DFT results

Within PBEsol0, SrOs2O6 (P-31m) is found to have a cell volume per atom of 13.5 Å3/atom. orthorhombic Be$_{4}$SO$_{3}$ (Amm2) was studied in r²SCAN, where its cell volume per atom equals 8.9 Å3/atom. tetragonal RuAuZn$_{2}$ (P4/mmm) was studied in LDA, where its cell volume per atom equals 13.7 Å3/atom. tetragonal AgCuInGaTe$_{4}$ (I-4) was studied in PBEsol, where its cell volume per atom equals 29.7 Å3/atom.